Computed values

DD-PBE0 on HSE06 geometries gives the Co_C defect in cubic diamond (C) (charge 0, spin 1/2, about C2v symmetry, nucleus: Co with 4 C at 1.73 to 1.75 Å, part of the defect and with the most spin) (remark: transition-metal guests' couplings missed their lab check; the orbital term is left out, and may be large) a one-third of the trace of the ⁵⁹Co hyperfine tensor of -29.7 MHz and an anisotropic ⁵⁹Co hyperfine parameter b (A∥ = a + 2b) of -132 MHz. PBEsol on HSE06 geometries predicts that the Co_Y defect in bixbyite Y₂O₃ (charge -2, spin 1, on the Y site with 6 O at a mean 2.28 Å, about C1 symmetry, nucleus: Co with 3 O at 2.01 to 2.09 Å, part of the defect and with the most spin) (remark: transition-metal guests' couplings missed their lab check; the orbital term is left out, and may be large) has a one-third of the trace of the ⁵⁹Co hyperfine tensor of -212 MHz and an anisotropic ⁵⁹Co hyperfine parameter b (A∥ = a + 2b) of -75.2 MHz.